Crystal  System  Functional  Remark  C_Q(¹⁷O) [MHz]
amorphous InGaZnO4 cooled from the melt at 270 K/ps  O atom (bonded to 2 In and 1 Ga; 3.37 Å from the defect) at interstitial H (charge -1; as a hydroxyl; nearest metals Ga at 2.3 Å, Ga at 2.6 Å, In at 2.9 Å, Ga at 2.9 Å and Zn at 3.0 Å)  HSE06 on r2SCAN geometries  such values missed their lab check; a learned potential made the glass; metals trap two of the electrons, and in HSE06 such forms are almost never as stable as charge +1; includes a lasting rearrangement of the glass  3.80